Task: estimate the r²SCAN result for ordered W0.5Mo0.5Fe (R3m).
Answer: bulk elastic modulus 211 GPa

Q: What does r²SCAN give for Ge2Hf2NbTi (P-4m2)?
A: The bulk elastic modulus is 152 GPa.

Task: estimate the r²SCAN result for W2B (I41/amd).
Answer: bulk elastic modulus 342 GPa

Q: What does r²SCAN give for Co4Na3Sn13 (Pm-3n)?
A: The bulk elastic modulus is 67 GPa.

Task: estimate the r²SCAN result for HO6Os3 (Pmn21).
Answer: bulk elastic modulus 236 GPa

Q: What does r²SCAN give for Hf6GaPb (Fm-3m)?
A: The bulk elastic modulus is 113 GPa.

Q: What does r2SCAN+U+rVV10 give for TiF4 (P63/m)?
A: The bulk elastic modulus is 24 GPa.

Q: What does r²SCAN give for NbV2Ga (P42/mmc)?
A: The bulk elastic modulus is 137 GPa.